Within optB86b-vdW, a neutral Si-site vacancy (V_Si) in SnGe6Si in P3m1, No. 156 (32-atom supercell, referenced to the pure elements) (remark: doubtful: it includes the strain energy of another functional's geometry) is found to have a formation energy of 0.04 eV. O-site N (N_O) in CrReO4 in P-43m, No. 215 (6.25% N doping) was studied in HSEsol, where its calculated maximum bandgap in the neighbourhood of the Fermi energy equals 0.397 eV, its calculated HOMO-LUMO energy gap ΔE_HL equals 0.397 eV, its total spin moment per cell equals 19 μ_B and its largest on-site spin moment equals 3.244 μ_B.